First-principles data

the reaction 4/3 AlH3(N(CH3)3)(g) + MoCl4(g) → Mo(s) + 4/3 AlCl3(g) + 4/3 N(CH3)3(g) + 2 H2(g) was studied in r2SCAN+rVV10//rev-vdW-DF2 (remark: this method missed its lab check, putting depositions too far uphill), where its E_elec(products) − E_elec(reactants) equals -3.29 eV, its Δ_rG at 200 °C, p_i = 1 bar for every gas equals -4.64 eV, its Δ_rG at 300 °C, p_i = 1 bar for every gas equals -4.90 eV and its Δ_rG at 400 °C, p_i = 1 bar for every gas equals -5.16 eV.